Simulation summary

compound  symmetry  case  functional  result  measured
CsCu₂F₆  I4₁/amd  -  r²SCAN+rVV10  density 4.75 g/cm^3; E_hull (compound itself excluded from the hull) -44 meV atom⁻¹; cohesive energy 3.77 eV/atom; density of states at the Fermi energy 0.11 per eV per atom  -
BaNdCo₂  R3m  -  r²SCAN  density 5.79 g/cm^3; density of states at the Fermi energy 0.513 per eV per atom  -
bcc tin  -  nonmagnetic calculation  r²SCAN  density 7.35 g/cm^3; cohesive energy 3.01 eV/atom; density of states at the Fermi energy 0.552 per eV per atom  Sn (A5, I41/amd): density = 7.3 g/cm³ (298 K); Sn (I41/amd): cohesive energy = 3.12 eV per atom (sublimation energy)
SnSi₃  C2  -  r²SCAN  density 3.51 g/cm^3; E_hull (compound itself excluded from the hull) 48 meV atom⁻¹; cohesive energy 4.27 eV/atom  -
ScNiCuGa  F-43m  -  r²SCAN  density 7.06 g/cm^3; E_hull (compound itself excluded from the hull) 50 meV atom⁻¹; cohesive energy 4.31 eV/atom; density of states at the Fermi energy 0.53 per eV per atom  -
YThFe₄B₄  P4/mmm  -  r²SCAN  density 7.81 g/cm^3; E_hull (compound itself excluded from the hull) 61 meV atom⁻¹; cohesive energy 5.65 eV/atom; density of states at the Fermi energy 0.44 per eV per atom  -
BaMoAgP₃  P2  -  r²SCAN  density 5.65 g/cm^3; E_hull (compound itself excluded from the hull) 167 meV atom⁻¹; cohesive energy 4.02 eV/atom; density of states at the Fermi energy 0.31 per eV per atom  -
NbMnSi  Pnma  -  r²SCAN  density 6.90 g/cm^3; cohesive energy 5.39 eV/atom; density of states at the Fermi energy 0.296 per eV per atom  -
ZnSbSe  R3m  -  r²SCAN+D4  density 5.64 g/cm^3; E_hull (compound itself excluded from the hull) 375 meV atom⁻¹; density of states at the Fermi energy 0.20 per eV per atom  -
SrGa₂Sb₂  P6₃/mmc  -  r²SCAN+rVV10  density 5.37 g/cm^3; E_hull (compound itself excluded from the hull) 14 meV atom⁻¹; cohesive energy 3.30 eV/atom; density of states at the Fermi energy 0.01 per eV per atom  -
Fe₃VO₇  R3m  -  r²SCAN+U  density 4.03 g/cm^3  -
Ti₄NbWN₆  Cm  -  r²SCAN  density 7.78 g/cm^3; E_hull (compound itself excluded from the hull) 113 meV atom⁻¹; cohesive energy 6.64 eV/atom; density of states at the Fermi energy 0.38 per eV per atom  -
Mn₅GeO₁₂  Cmmm  -  r²SCAN+U  density 5.37 g/cm^3  -
ZnFeIn₂Ga₂O₇N  P3m1  -  r²SCAN+U  density 6.28 g/cm^3; E_hull (compound itself excluded from the hull) 54 meV atom⁻¹  -
NbOF  R-3  -  r²SCAN  density 5.48 g/cm^3; E_hull (compound itself excluded from the hull) 75 meV atom⁻¹; cohesive energy 6.16 eV/atom; density of states at the Fermi energy 0.14 per eV per atom  -
iron antimonate  Pnc2  -  r²SCAN+U  density 6.13 g/cm^3; E_hull (compound itself excluded from the hull) 10 meV atom⁻¹  FeSbO4 (rutile, P42/mnm): density = 6 g/cm³ (powder)
La₃Si₃Sb  Cmcm  -  r²SCAN  density 5.67 g/cm^3; E_hull (compound itself excluded from the hull) 157 meV atom⁻¹; cohesive energy 4.88 eV/atom; density of states at the Fermi energy 0.28 per eV per atom  -
NbSbSe4  P-6m2  -  r²SCAN+rVV10  density 6.00 g/cm^3; E_hull (compound itself excluded from the hull) 190 meV atom⁻¹; cohesive energy 3.85 eV/atom; density of states at the Fermi energy 0.39 per eV per atom  -
LiCuO₂  R-3m  -  r²SCAN+U  density 4.97 g/cm^3; E_hull (compound itself excluded from the hull) 9 meV atom⁻¹  -
Ti₆V₉Al  Pm-3m  -  r²SCAN  density 5.09 g/cm^3; E_hull (compound itself excluded from the hull) 9 meV atom⁻¹; cohesive energy 4.74 eV/atom; density of states at the Fermi energy 0.48 per eV per atom  -
CsTl₂Fe₃O₆  P321  -  r²SCAN+rVV10  density 6.77 g/cm^3; E_hull (compound itself excluded from the hull) 21 meV atom⁻¹; cohesive energy 4.62 eV/atom  -
SrNbWO₆  Pmn2₁  -  r²SCAN  density 6.44 g/cm^3; E_hull (compound itself excluded from the hull) 38 meV atom⁻¹; cohesive energy 6.53 eV/atom; density of states at the Fermi energy 0.15 per eV per atom  -
Co₂AlS₄  Fd-3m  -  PBEsol  density 4.25 g/cm^3; E_hull (compound itself excluded from the hull) 111 meV atom⁻¹; density of states at the Fermi energy 0.43 per eV per atom  -
Ca₇Cd₂₅Al₁₆As₁₆S₃₂  R3m  -  r²SCAN+rVV10  density 4.31 g/cm^3; E_hull (compound itself excluded from the hull) 28 meV atom⁻¹; cohesive energy 3.63 eV/atom  -
AuScGeO₅  P2₁2₁2₁  -  r²SCAN  density 7.14 g/cm^3; E_hull (compound itself excluded from the hull) 11 meV atom⁻¹; cohesive energy 5.13 eV/atom  -
Li₃GeS₂  P-3m1  -  r²SCAN  density 2.45 g/cm^3; E_hull (compound itself excluded from the hull) 29 meV atom⁻¹; cohesive energy 3.59 eV/atom  -
Cu₂Hg₂O₅  P2/c  -  r²SCAN+rVV10  density 7.96 g/cm^3; E_hull (compound itself excluded from the hull) 161 meV atom⁻¹; cohesive energy 3.09 eV/atom  -
VNiSi₂  Pbam  -  r²SCAN  density 5.69 g/cm^3; E_hull (compound itself excluded from the hull) 44 meV atom⁻¹; cohesive energy 5.15 eV/atom; density of states at the Fermi energy 0.42 per eV per atom  -
MgZr₂SnO₆  Ibca  -  r²SCAN+rVV10  density 5.20 g/cm^3; E_hull (compound itself excluded from the hull) 244 meV atom⁻¹; cohesive energy 6.37 eV/atom  -
LaYGa₂O₆  Pmc2₁  -  r²SCAN  density 6.71 g/cm^3; E_hull (compound itself excluded from the hull) 37 meV atom⁻¹; cohesive energy 6.04 eV/atom  -
LaAgMgSe₃  C2/m  -  r²SCAN  density 5.86 g/cm^3; E_hull (compound itself excluded from the hull) 24 meV atom⁻¹; cohesive energy 4.17 eV/atom  -
La₃AcAl₄O₁₂  R-3c  -  HSE06  density 7.15 g/cm^3; E_hull (compound itself excluded from the hull) 6 meV atom⁻¹  -